First-principles data

L12 VPd3, (111) face, thickness t = 8.9 Å; PBEsol (remark: doubtful: the cell isn't fully relaxed); surface energy: 1.88 J/m²